1. TiAg2 (Cmcm): OFR2 (remark: not the ground state; doubtful: it includes the strain energy of another functional's geometry) E − E(P4/nmm) 43.76 meV/atom
2. zinc-blende InBi: HSE (remark: doubtful: it includes the strain energy of another functional's geometry) E − E(P4/nmm) -38.09 meV/atom